{"compound": "Mn2NbGa", "space_group": "Fm-3m", "system": "(331) surface", "method": "DFT-r2SCAN", "surface energy [J m-2]": 1.3}